Crystal  System  Method  Remark  O 1s XPS peak position on a binding-energy scale zeroed at the adsorbate-free surface's vacuum level and calibrated with one measured line [eV]  O 1s BE shift from the substrate signal [eV]  ΔBE_initial(O 1s) vs. substrate peak [eV]  Core-hole screening contribution to the O 1s BE shift relative to the substrate signal [eV]
amorphous SiO2 with 4.1 OH groups/nm²  surface O atom (bonded to Si, and to Al of the adsorbate; 0.4 Å below the adsorbate-free surface's top heavy atom; one of 3 alike) beside the adsorbed product of the step O-H* + (O)2AlCl* → (O)3Al* + HCl (earlier: AlCl3 monomer binds at O-H and loses Cl as HCl, then the grafted group loses Cl as HCl to another O-H), coverage 0.69 per nm²  r2SCAN ΔSCF on r2SCAN+rVV10 geometries  its lab check passed, but had no case like this; one small patch, and a learned potential made the glass; the surface is metastable, as it has a lower form; the product may have lower forms  537.43  -0.77  -0.82  0.05